AgAl(SO₄)₂ [No. 12], (110) face, a half layer of O termination above S, a half layer of O and 2 O by r2SCAN meta-GGA -> occupied surface-state level above the bulk VBM 0.36 eV, mean in-plane tensile surface stress 0.6 N/m
Cs₂KRh(CN)₆ [No. 14], (010) face, N termination above CN and C by r2SCAN meta-GGA -> occupied surface-state level above the bulk VBM 0.53 eV, mean in-plane tensile surface stress -0.1 N/m
K₂Mg(CO₃)₂·4H₂O [No. 14], (101̄) face, H termination above H, O₂H₂, O and KC by r2SCAN+rVV10 -> occupied surface-state level above the bulk VBM 0.38 eV, mean in-plane tensile surface stress 0.0 N/m
β-NaFeO2-type CdGeN₂, (110) face, CdN termination above Cd by r2SCAN meta-GGA -> occupied surface-state level above the bulk VBM 0.69 eV, mean in-plane tensile surface stress 0.8 N/m
Rb₃MnH₅ [No. 140], (101) face, a half layer of H termination above H and Rb by r2SCAN meta-GGA -> occupied surface-state level above the bulk VBM 0.61 eV, mean in-plane tensile surface stress 0.0 N/m
SrSnS3 [Pnma], (101) surface, ending in S over Sr by r2SCAN meta-GGA -> occupied surface-state level above the bulk VBM 0.26 eV, mean in-plane tensile surface stress 0.7 N/m
Ba₂SrO₃ [No. 164], (101̄1) face, a half layer of O termination above Ba, O and Sr by r2SCAN meta-GGA -> occupied surface-state level above the bulk VBM 0.15 eV, onset of empty surface states below the bulk CB edge 0.11 eV, mean in-plane tensile surface stress 0.7 N/m
alpha-PbO2-type ZnF₂, (001) face, F termination above Zn by r2SCAN meta-GGA -> occupied surface-state level above the bulk VBM 0.52 eV, mean in-plane tensile surface stress 1.1 N/m
Dy₃CuGeS₇ [No. 173], (101̄0) face, a half layer of Cu termination above 2 S by r2SCAN meta-GGA (remark: 4f levels left out) -> occupied surface-state level above the bulk VBM 0.33 eV, mean in-plane tensile surface stress 0.0 N/m
La₂PtO₂ [No. 139], (001) face, a half layer of Pt termination above La by r2SCAN meta-GGA -> occupied surface-state level above the bulk VBM 0.15 eV, mean in-plane tensile surface stress -1.1 N/m
wolframite NiWO₄, (110) face, O termination above O by r2SCAN+U -> occupied surface-state level above the bulk VBM 0.23 eV, mean in-plane tensile surface stress 1.9 N/m
Na₂CrO₄ [No. 63], (010) face, a half layer of O termination above Na by r2SCAN meta-GGA -> occupied surface-state level above the bulk VBM 0.28 eV, mean in-plane tensile surface stress 0.4 N/m
Sr₂ScGaTe₅ [No. 36], (010) face, ScTe termination above Te by r2SCAN+rVV10 -> occupied surface-state level above the bulk VBM 0.28 eV, mean in-plane tensile surface stress 0.6 N/m
Sc₂V₄O₉ [No. 13], (010) face, 3 O termination above 4 O by r2SCAN+U -> occupied surface-state level above the bulk VBM 0.61 eV, mean in-plane tensile surface stress 0.9 N/m
CF-type CaAl₂O₄, (001) face, O termination above CaO by r2SCAN meta-GGA -> occupied surface-state level above the bulk VBM 1.19 eV, onset of empty surface states below the bulk CB edge 0.36 eV, mean in-plane tensile surface stress 2.0 N/m
CaNb₂O(P₄O₁₃)(P₂O₇) [No. 12], (110) face, 2 O (out of 3 O) termination above O (out of 3 O) and 2 P by r2SCAN meta-GGA -> occupied surface-state level above the bulk VBM 1.32 eV, mean in-plane tensile surface stress 1.2 N/m
Ba₂NbN₃ [No. 15], (001) face, N termination above Ba by r2SCAN meta-GGA -> occupied surface-state level above the bulk VBM 0.31 eV, mean in-plane tensile surface stress 1.0 N/m
orthorhombic LaTaO₄, (100) face, LaTaO₄ termination above LaTaO₄ by r2SCAN meta-GGA -> occupied surface-state level above the bulk VBM 0.45 eV, mean in-plane tensile surface stress 0.5 N/m
RbY3F10 [Fm-3m], (110) surface, ending in F (out of 5 F) over 2 F, 2 Y, 4 F (out of 5 F) and Rb2Y2F6 by r2SCAN meta-GGA -> occupied surface-state level above the bulk VBM 0.21 eV, onset of empty surface states below the bulk CB edge 0.75 eV, mean in-plane tensile surface stress 1.0 N/m
Na₂CrO₄·4H₂O [No. 14], (010) face, OH termination above H by r2SCAN meta-GGA -> occupied surface-state level above the bulk VBM 0.62 eV, onset of empty surface states below the bulk CB edge 0.12 eV, mean in-plane tensile surface stress 0.1 N/m
GdScO₃ [No. 194], (101̄0) face, ScO₂ termination above Gd₂O₂ by r2SCAN meta-GGA -> occupied surface-state level above the bulk VBM 0.13 eV, onset of empty surface states below the bulk CB edge 0.18 eV, mean in-plane tensile surface stress 1.4 N/m
RbH₂PO₃ [No. 14], (011) face, H termination above H and O by r2SCAN meta-GGA -> occupied surface-state level above the bulk VBM 0.38 eV, mean in-plane tensile surface stress 0.0 N/m
SrGe2O5 [P-1], (100) surface, ending in O over Sr by r2SCAN meta-GGA -> occupied surface-state level above the bulk VBM 1.05 eV, mean in-plane tensile surface stress 2.2 N/m
LaCuMgS3 [P21/m], (101) surface, ending in S over Mg by r2SCAN meta-GGA -> occupied surface-state level above the bulk VBM 0.45 eV, mean in-plane tensile surface stress -0.4 N/m